SnK4As2F14 (P-1) was studied in r²SCAN with spin–orbit coupling, where its magnitude of the valence-band spin splitting equals 0.00 meV, its valence-band linear Rashba/Dresselhaus spin-splitting coefficient equals 0.00 eV Å, its conduction-band spin splitting equals 0.00 meV and its spin-splitting parameter α of the conduction band equals 0.00 eV Å.
ThLi2S3 (C2/m) was studied in r²SCAN with spin–orbit coupling, where its magnitude of the valence-band spin splitting equals 0.00 meV, its valence-band linear Rashba/Dresselhaus spin-splitting coefficient equals 0.00 eV Å, its conduction-band spin splitting equals 0.00 meV and its spin-splitting parameter α of the conduction band equals 0.00 eV Å.